Simulation summary

compound & symmetry & case & functional & result \\
\hline
Y3Ni2Sn4 & C2/m & - & r2SCAN meta-GGA & ε1 at 633 nm 6.4; Im(ε) at 633 nm 14 \\
PdPtB & P2/m & - & r2SCAN meta-GGA & ΔEf -0.32 eV/atom \\
Cr2FeIr3 & Cmmm & - & r2SCAN + SOC & μ_orb of Cr (spins ∥ a) 0.063 μ_B; μ_orb of Fe (spins ∥ a) 0.077 μ_B; m_orb(Cr) for M ∥ b 0.060 μ_B; m_orb(Fe) for M ∥ b 0.076 μ_B \\
C5H4O3 & P2_1/c & - & r2SCAN+rVV10 & effective mass of holes normal to the (100) plane 5.7 m0; hole eff. mass (b direction) 7.3 m0 \\
NiRhCu6 & P4/mmm & - & r2SCAN meta-GGA & Ni 3d partial density of states at the Fermi level per eV per Ni atom 1.16; Rh 4d partial density of states at the Fermi level per eV per Rh atom 1.38; Cu 3d partial density of states at the Fermi level per eV per Cu atom 0.28 \\
RaLaBr4 & C2/c & - & r2SCAN+rVV10 & La–Br nearest-neighbor distance 3.15 Å; Ra–Br nearest-neighbor distance 3.37 Å \\
Cu2SnS3 & Fdd2 & Sn-119 Moessbauer spectrometry & r2SCAN meta-GGA & isomer shift at Sn nuclei (CaSnO3 or SnO2 standard) 1.80 mm/s; nuclear quadrupole splitting of Sn 1.00 mm/s; electric field gradient Vzz at Sn -11.3 ×10²¹ V/m²; asymmetry parameter η of the Sn EFG tensor 0.64 \\
Sr3Ca2Si2N6 & C2/c & - & r2SCAN meta-GGA & electric field gradient Vzz at Ca 5.39 ×10²¹ V/m²; asymmetry parameter η of the Ca EFG tensor 0.34; magnitude of the Ca quadrupole coupling constant 5.32 MHz; highest Ca NQR frequency 1.13 MHz; electric field gradient Vzz at Si 3.08 ×10²¹ V/m²; asymmetry parameter η of the Si EFG tensor 0.69 \\